DFT results

DFT-r2SCAN gives the AgGe2Hf (100) surface (P4/nmm) (t_film = 7.7 Å) a work function Φ of 4.58 eV.
DFT-r2SCAN gives the (001) surface of Hf4NbN5 (I4/m) (4.5 Å film) a work function Φ of 2.70 eV.